PBEsol on rescaled r2SCAN geometries predicts that a freestanding 0.49-nm-thick (111)-oriented thin film of AlSc (Pm-3m) (5-atomic-layer slab with two Al-terminated surfaces) (remark: partly reconstructed from the ideal cut; functionals differ widely on its moments) has a density of states at the Fermi level of 0.967 states/(eV atom).